First-principles data

boron at a coherent Σ3 (111)[1-10] twin boundary in face-centered cubic iridium, areal solute density 1.3 atoms/nm²
functional: r2SCAN meta-GGA
remark: this method missed its lab check; the solute's site lies off the boundary plane
segregation energy at the most stable site, relative to the most stable site in bulk Ir (negative = bound): 0.02 eV